First-principles data

H4ScZr in R-3m was studied in PBE, where its density of states within about 0.2 eV of the Fermi level equals 0.257 states/eV per atom. HfNbW2Si4 in Pmm2 was studied in PBEsol, where its density of states within about 0.2 eV of the Fermi level equals 0.430 states/eV per atom. MgAg2In in Fm-3m was studied in SCAN, where its density of states within about 0.2 eV of the Fermi level equals 0.192 states/eV per atom and its mean Fermi velocity equals 14.90 10⁵ m/s. CGeSiSn in R3m was studied in vdW-DF-cx, where its density of states within about 0.2 eV of the Fermi level equals 0.360 states/eV per atom and its mean Fermi velocity equals 8.322 10⁵ m/s. Within WC, cupric oxide (CuO) in P4_2/mmc (keeping the AgO lattice) is found to have a density of states within about 0.2 eV of the Fermi level of 0.624 states/eV per atom and a mean Fermi velocity of 2.729 10⁵ m/s. Within PBEsol, CoHfNiSi2 in I-4m2 (+0.75% shear deformation between [100] and [001]) is found to have a density of states within about 0.2 eV of the Fermi level of 0.692 states/eV per atom, a spin polarisation near the Fermi level of 5.21 %, a largest spin moment on one atom of 0.288 μB, an energy relative to the unstrained cell of 0.254 meV/atom and a shear stress of 0.815 GPa. beta-diplatinum silicide was studied in rev-vdW-DF2, where its density of states within about 0.2 eV of the Fermi level equals 0.204 states/eV per atom. L21 Co2FeSi ((001)-plane biaxial strain: +1%) was studied in WC (remark: doubtful), where its density of states within about 0.2 eV of the Fermi level equals 0.908 states/eV per atom and its spin polarisation near the Fermi level equals -58.43 %. Within WC, Co3Fe in C2/m is found to have a density of states within about 0.2 eV of the Fermi level of 0.969 states/eV per atom, a mean Fermi velocity of 2.912 10⁵ m/s, a spin polarisation near the Fermi level of -49.03 % and a largest spin moment on one atom of 2.449 μB. O6RuSr2Zr in I4/m ((100)-plane biaxial strain: -2.4%) was studied in PBE, where its density of states within about 0.2 eV of the Fermi level equals 0.262 states/eV per atom, its spin polarisation near the Fermi level equals -98.01 %, its largest spin moment on one atom equals 1.060 μB, its energy relative to the unstrained cell equals 15.24 meV/atom and its mean in-plane stress, positive in tension equals -7.869 GPa. Within PBEsol, CaSn2Zn in P4/mmm is found to have a density of states within about 0.2 eV of the Fermi level of 0.477 states/eV per atom. Within optB88-vdW, Pt4Ni2Ge3 in Amm2 (+1% uniaxial strain along [001]) (remark: doubtful) is found to have a density of states within about 0.2 eV of the Fermi level of 0.269 states/eV per atom. FeMnNi6 in P4/mmm ((100)-plane biaxial strain: +0.5%) was studied in PBEsol, where its density of states within about 0.2 eV of the Fermi level equals 0.761 states/eV per atom, its spin polarisation near the Fermi level equals -33.94 %, its largest spin moment on one atom equals 3.215 μB, its energy relative to the unstrained cell equals 0.473 meV/atom and its mean in-plane stress, positive in tension equals 1.362 GPa. Within PBEsol, AuCu5Sn2 in Amm2 ((010)-plane biaxial strain: +1%) is found to have a density of states within about 0.2 eV of the Fermi level of 0.259 states/eV per atom. AlB2-type Al2Th was studied in LDA+SOC, where its density of states within about 0.2 eV of the Fermi level equals 0.216 states/eV per atom, its mean Fermi velocity equals 4.037 10⁵ m/s, its shear modulus (Hill average) equals 64.02 GPa, its Young's modulus (Hill average) equals 156.9 GPa, its elastic constant C11 equals 198.4 GPa and its elastic constant C12 equals 52.54 GPa. TaNbP2 in Pmm2 was studied in PBEsol (remark: doubtful), where its density of states within about 0.2 eV of the Fermi level equals 0.098 states/eV per atom. BiTe in R-3m (-1% biaxial strain in the (0001) plane) was studied in PBE, where its density of states within about 0.2 eV of the Fermi level equals 0.714 states/eV per atom, its energy relative to the unstrained cell equals 1.663 meV/atom and its mean in-plane stress, positive in tension equals -0.589 GPa. Within PBE, N5NbTi4 in C2/m ([100] axis strained uniaxially by +1%) is found to have a density of states within about 0.2 eV of the Fermi level of 0.437 states/eV per atom, an energy relative to the unstrained cell of 1.110 meV/atom and a uniaxial stress, positive in tension of 3.704 GPa. CuPbSTe in R3m was studied in LDA, where its density of states within about 0.2 eV of the Fermi level equals 0.620 states/eV per atom and its mean Fermi velocity equals 5.993 10⁵ m/s. CoNiO4Pd2 in P2/m was studied in r²SCAN, where its density of states within about 0.2 eV of the Fermi level equals 0.413 states/eV per atom, its spin polarisation near the Fermi level equals 75.90 % and its largest spin moment on one atom equals 1.051 μB. Within PBEsol, TiMoCN in P3m1 (-1.2% biaxial strain in the (10-10) plane) is found to have a density of states within about 0.2 eV of the Fermi level of 0.356 states/eV per atom, an energy relative to the unstrained cell of 6.709 meV/atom and a mean in-plane stress, positive in tension of -8.928 GPa. Within PBE, ordered Hf0.25Ti0.75Si in Pm (under uniaxial strain of +3% in the [010] direction, other dimensions fixed) is found to have a density of states within about 0.2 eV of the Fermi level of 0.304 states/eV per atom, an energy relative to the unstrained cell of 10.29 meV/atom and a uniaxial stress, positive in tension of 7.170 GPa. Nb3TaCN3 in Pmm2 (on the lattice of Nb3VCN3) was studied in optB88-vdW, where its density of states within about 0.2 eV of the Fermi level equals 0.450 states/eV per atom. Within PBEsol, PtSi in P63mc is found to have a density of states within about 0.2 eV of the Fermi level of 0.303 states/eV per atom, a mean Fermi velocity of 9.695 10⁵ m/s and an energy relative to the Pnma structure of 374.9 meV/atom. LaPd5 in P6/mmm ((0001)-plane biaxial strain: +1.5%) was studied in PBE, where its density of states within about 0.2 eV of the Fermi level equals 0.876 states/eV per atom and its mean in-plane stress, positive in tension equals 2.814 GPa. Within PBE, NbSe2SnTe2 in P2/m (keeping the NbPtSe2Te2 lattice) is found to have a density of states within about 0.2 eV of the Fermi level of 0.407 states/eV per atom. Within r²SCAN, FeHfO6Sr2 in Fm-3m ((001)-plane biaxial strain: -0.8%) (remark: doubtful) is found to have a density of states within about 0.2 eV of the Fermi level of 0.384 states/eV per atom, a spin polarisation near the Fermi level of -100 % and an energy relative to the unstrained cell of 2.399 meV/atom. Within PW91, La2MnNiS6 in Fm-3m is found to have a density of states within about 0.2 eV of the Fermi level of 0.317 states/eV per atom, a spin polarisation near the Fermi level of -15.48 % and a largest spin moment on one atom of 2.837 μB. AuGaOTe in R3m (at 2 GPa) was studied in rSCAN, where its density of states within about 0.2 eV of the Fermi level equals 0.249 states/eV per atom. LaSm in Pm-3m was studied in PBE, where its density of states within about 0.2 eV of the Fermi level equals 4.865 states/eV per atom, its mean Fermi velocity equals 1.107 10⁵ m/s, its spin polarisation near the Fermi level equals 80.18 % and its largest spin moment on one atom equals 5.797 μB. Within WC, NbRu2Ti in P4/mmm is found to have a density of states within about 0.2 eV of the Fermi level of 0.900 states/eV per atom and a mean Fermi velocity of 3.417 10⁵ m/s. CuGe3Te4 in Cmmm ([001] axis strained uniaxially by +1.6%) was studied in LDA, where its density of states within about 0.2 eV of the Fermi level equals 0.449 states/eV per atom, its energy relative to the unstrained cell equals 1.508 meV/atom and its uniaxial stress, positive in tension equals 1.267 GPa.